Compound & Functional & Energy referenced to the starting point [eV] \\
\hline
Si: silicon with 1 B added and 3 Si removed, structure faab14 & r2SCAN & -2.56 \\